Calculated properties

HSE03+SOC run on KRhTe₂ in P3̄m1, trigonal, (101̄0) surface, film thickness 17.7 Å finished: EA = 3.5 eV
DFT (PBEsol) run on CaGa4 in C2/m, (010) surface, 12.1 Å film finished: γ_surf = 1.0 J m⁻²
HSE06 hybrid DFT run on PbCdSnTe₃ in Imm2, orthorhombic, (010) surface, film thickness 9.4 Å finished: EA = 4.0 eV
PET-OMat-S (machine-learned potential) run on Cu₂Fe₂Co₂SnGe₃ in Pmm2, orthorhombic finished: volume per atom = 14 Å^3/atom
HSE06 hybrid DFT run on La₂ZnN₂ in I4/mmm, tetragonal, substitutional Al on the Zn site, substituted fraction x = 1/5 finished: D(E) averaged from about 0.4 eV below to about 0.4 eV above EF = 0.195 states/eV per atom
PET-OMAD-S (machine-learned potential) run on Mg₄In₃Ga in P4/mmm, tetragonal finished: volume per atom = 22 Å^3/atom
DFT (PBEsol) run on SrNi2F6 in P-31m finished: lowest q = 0 optical phonon frequency ν_opt (minus sign if imaginary) = 102.9 cm^-1
r2SCAN meta-GGA run on Sr₆InAl in I4/mmm, tetragonal, (100) surface, film thickness 8.6 Å finished: computed bandgap energy = 0.0 eV
r2SCAN meta-GGA run on Sc₄PdGa₃ in Pmm2, orthorhombic, neutral Sc-on-Ga antisite defect (site 2 of 3), 32-site supercell finished: average outward breathing displacement of the defect's nearest neighbours = 0.140 Å, maximum displacement of a host atom from its unrelaxed position = 0.338 Å
rev-vdW-DF2 run on HfZr₃Sb₂As₂ in P3m1, trigonal finished: D(E) averaged from about 0.4 eV below to about 0.4 eV above EF = 0.324 states/eV per atom
SevenNet-0 (machine-learned potential) run on Ru2BiO6 in P-31m, neutral Bi interstitial, 27-atom cell, from the pure elements finished: formation energy E_f = 0.3 eV
HSEsol run on K2BeO2 in P21/c, (010) surface, 11.5 Å film finished: ionization potential (IP) = 4.2 eV
r2SCAN meta-GGA run on InGa5AlSb7 in Cm, neutral Sb-on-Ga antisite (site 4 of 5), 28-atom cell, from the pure elements finished: formation energy E_f = 2.0 eV
DFT (PBEsol) run on rock-salt TaC in Fm3̄m, cubic, substitutional Al on the Ta site, substituted fraction x = 1/16 (remark: doubtful) finished: ΔE_sub = 1.9 eV
mBEEF run on KLiBr₂ in Cmcm, orthorhombic, (010) surface, film thickness 14.5 Å finished: ionization potential (IP) = 7.1 eV
HSE06 hybrid DFT run on NbRu₃ in I4/mmm, tetragonal, (100) surface, film thickness 3.8 Å (remark: doubtful: it includes the strain energy of another functional's geometry) finished: γ_surf = 2.8 J m⁻²